Simulation summary

formula	space group	case	theory	remark	result
Cl-for-O substitution in amorphous In-Zn oxide with 1 In to every 2 Zn	-	charge +1, as a chloride ion, with Cl bonded to Zn at 2.33 Å, Zn at 2.51 Å, In at 2.70 Å	DFT-r2SCAN	a learned potential made the glass	highest harmonic wavenumber of the defect's atoms, with the host held 266 cm-1; Bader charge of that Cl -0.68 e
gas-phase dissociation GeMe2F → GeMeF + CH3	-	-	ωB97M-V//ωB97X-D3(BJ)	not checked against measurements	bond dissociation energy at 0 K 1.58 eV
MoF$_6$ on clean Ru(0001)	-	coverage 0.99 per nm², intact	r²SCAN+rVV10	at best metastable, as a reacted form is lower in r2SCAN+rVV10	shortest bond from adsorbate Mo to surface Ru 2.47 Å; shortest bond from adsorbate F to surface Ru 2.12 Å; largest change in Mo-F bond length on adsorption 0.267 Å
a-Si:H with C_H = 10 at.% (simulation cell: H$_{12}$Si$_{108}$)	-	reaction Si-Si + NH3 → Si-NH2 + H-Si of one molecule with one Si-Si bond, at one 2.49 Å bond picked for a low transition state, with the attacked Si bonded to 4 Si, and the leaving Si to 4 Si at angles of 82°, 111° and 132° to the bond	r²SCAN+rVV10	not checked against measurements; a learned potential made the glass; some cells of the glass have a lower form	energy of the molecule beside the bond before it reacts (relative to the free gas and the empty glass) 0.03 eV
reaction MoCp(CO)2* → Mo(CO)2* + (Cp)* on Mo(110) precovered with 11.4 O per nm²	-	1.75 nm² cell	r²SCAN+rVV10//rev-vdW-DF2	the same calculation in rev-vdW-DF2 missed its lab check on clean surfaces' barriers; the layer has a lower arrangement that the search missed; the barrier may be far too high, as the path may not begin at the reactant's lowest pose	activation barrier from the adsorbed reactant 4.32 eV
borosilicate glass Si-O scission by HF (aqueous, cluster model Si(OH)$_3$-OB(OH)$_2$)	-	3 further explicit waters, etchant at 1 mol/L, associative path	ωB97M-V/SMD//B3LYP-D4	this method missed its lab check	gas-phase electronic part of the Gibbs energy barrier at 25 °C -12.1 kJ/mol; continuum solvation part of the Gibbs energy barrier at 25 °C 2.7 kJ/mol; zero-point part of the Gibbs energy barrier at 25 °C 15.6 kJ/mol; thermal enthalpy part of the Gibbs energy barrier at 25 °C -5.1 kJ/mol; entropic (-TΔS) part of the Gibbs energy barrier at 25 °C 62.2 kJ/mol
monoclinic arsenic triselenide	P2$_1$/c, No. 14	Si$_{Se}$ center, on the 4e site with 2 As neighbours at a mean 2.43 Å	r²SCAN+rVV10 with HSE06 band edges	a charge may not be stable	transition level above valence band (-1/-2) 1.15 eV; transition level below conduction band (-1/-2) 0.85 eV
fluorine substituting for oxygen in amorphous indium gallium zinc oxide (In:Ga:Zn = 1:1:4)	-	at an O site originally bonded to Ga at 1.85 Å, Ga at 1.85 Å, Zn at 1.92 Å	HISS	a learned potential made the glass; not checked against measurements; one site in one model; the ion has left its site, so it's more like an interstitial near a neutral vacancy; includes a lasting rearrangement of the glass	transition level below conduction band (+1/-1) -0.22 eV
2L GaS in the parallel AbbA BccB structure	-	sites lettered from the bottom, anions in capitals, in an applied vertical field D/ε0, positive upward, atoms held fixed	rev-vdW-DF2	not checked against measurements	calculated band gap at -2 V/nm 1.971 eV; calculated band gap at -1 V/nm 2.025 eV; calculated band gap at -0.4 V/nm 2.040 eV; calculated band gap at 0 V/nm 2.042 eV; calculated band gap at 0.4 V/nm 2.038 eV; calculated band gap at 1 V/nm 2.020 eV
low-density non-crystalline InGaZnO$_4$ (mass density 5.53 g/cm³)	-	O atom (bonded to 3 In and 1 Zn; to 3 In without the defect; 3.90 Å from the defect) at interstitial H (charge +1; as a hydroxyl; nearest metals Zn at 2.4 Å, Zn at 2.5 Å, Zn at 2.7 Å, In at 3.1 Å and Ga at 3.4 Å)	LAK on r²SCAN geometries	such values missed their lab check; a learned potential made the glass; includes a lasting rearrangement of the glass	quadrupole coupling C_Q of ¹⁷O 2.23 MHz
isolated neutral Br–Mo atom pair	-	lowest electronic state found, relative to the separate atoms	scalar-relativistic PBE0	not checked against measurements	interaction energy (0.7 Å apart) 702.0 eV; interaction energy (0.8 Å apart) 437.7 eV; interaction energy (0.9 Å apart) 280.9 eV; interaction energy (1 Å apart) 182.1 eV; interaction energy (1.1 Å apart) 118.4 eV; interaction energy (1.2 Å apart) 77.18 eV
gas-phase complex formed between TaF$_5$ and CH$_3$CH(CH$_3$)OH before protolysis releases HF and leaves Ta(CH$_3$CH(CH$_3$)O)F$_4$	-	singlet	ωB97X-D3(BJ)	-	Ta-F distance (bond that the reaction breaks) 1.89 Å; Ta-F Mayer bond order (bond that the reaction breaks) 0.97; H-O distance (bond that the reaction breaks) 0.97 Å; H-O Mayer bond order (bond that the reaction breaks) 0.93; Ta-O distance (bond that the reaction forms) 2.22 Å; Ta-O Mayer bond order (bond that the reaction forms) 0.39
OH-terminated a-SiO$_2$ (4.1 groups/nm²) following O–H* + Mo[NC(CH3)3]2[N(CH3)2]2(g) → O–Mo[NC(CH3)3]2[N(CH3)2]* + HN(CH3)2(g)	-	H2 adsorbed, 1.45 nm² cell	transition-state theory on HSE06-D3(BJ)//r²SCAN+rVV10	not checked against measurements; one patch of a glass that a learned potential made; the slab has a lower form	log10 of the rate constant of molecular desorption in s⁻¹ (150 °C) 12.5; log10 of the rate constant of molecular desorption in s⁻¹ (250 °C) 12.5; log10 of the rate constant of molecular desorption in s⁻¹ (350 °C) 12.5; log10 of the rate constant of molecular desorption in s⁻¹ (450 °C) 12.5
reaction CH3NH* → CH3N* + H* on Si-terminated ZrSi2(021) (axes c < a < b)	-	-	RPBE//rev-vdW-DF2	not checked against measurements	reaction energy (each species adsorbed separately) 0.05 eV
a Ge dangling bond (backed by three Ge) near the interface of GeO2 on Ge(001) (model 2)	-	0.0 Å into the Ge from interface 2	TASK	one site in one model; one charge is only metastable; the same calculation in HSE06 failed its lab check on Si and SiC	transition level above valence band of Ge (+1/0) -0.67 eV; transition level above valence band of Ge (0/-1) -0.11 eV
gaseous LaCl2(OMe)	-	-	PBE0-D3(BJ)	-	La-Cl distance (centre to ligand) 2.614 Å; La-O distance (centre to ligand) 2.075 Å; intrinsic atomic orbital charge on the central La 1.23 e; Bader charge on the central La 2.13 e